Calculated properties

Formula  Symmetry  System  Functional  Remark  Result
ordered CuGa0.5Al0.5O2  P-3m1  -  SevenNet-l3i5 (machine-learned potential)  -  bulk modulus 164 GPa
LaNi3PtAl6  Amm2  -  HSE06 hybrid DFT  -  volume 15.5 Å³/atom
TaMoS2Se2  -  2D sheet, +4% uniaxial strain along a shortest lattice vector  r2SCAN meta-GGA  -  density of states within about 0.2 eV of the Fermi level 0.418 states/eV per atom; energy relative to the unstrained cell 16.30 meV/atom; uniaxial stress, positive in tension 3.890 N/m
CaAuAs  P-62m  -  WC  doubtful  density of states within about 0.2 eV of the Fermi level 0.116 states/eV per atom
Mn3Ge  Pm-3m  spins up-up-down  r2SCAN+SOC  doubtful: it includes the strain energy of another functional's geometry  energy relative to the parallel start -161.2 meV per Mn atom
Sc3RuIr2Al3  P-62m  -1.2% uniaxial strain along [0001]  r2SCAN meta-GGA  doubtful  density of states within about 0.2 eV of the Fermi level 0.743 states/eV per atom
CdSnSSe  Pmm2  -  rVV10  -  density of states within about 0.2 eV of the Fermi level 0.237 states/eV per atom
GaAlS2  P-6m2  -  SCAN+rVV10  -  hole mass (harmonic mean over directions) 0.551 m_e